First-principles data

formula & space group & system & functional & calculated band gap [eV] & experiment \\
\hline
PtCuAl & Ima2 & (010) surface, 9.8 Å film & DFT (PBE) & 0.00 & - \\
(11-20) delta-tungsten mononitride surface & P-6m2 & 5.7 Å film & WC & 0.00 & - \\
(0 1 0) orthorhombic NbS4V surface & Cmmm & 12.4 Å film & DFT (PBE) & 0.00 & - \\
PdPt & - & (101) film, about 11 Å thick ({111} on the underlying cubic axes), with Ni for the outermost Pd & WC & 0.00 & - \\
cobalt distannide & - & (101) film, about 8 Å thick, with Si for the outermost Sn & r2SCAN meta-GGA & 0.00 & - \\
gallium phosphide & - & - & PBEsol+SOC & 1.51 & band gap = 2.26 eV (approximate) \\
orthorhombic KNaTe & Pnma & - & GLLB-SC & 4.50 & - \\
cubic Ba3O12SrZr4 & Im-3m & - & PBE0+D3(BJ) & 5.44 & - \\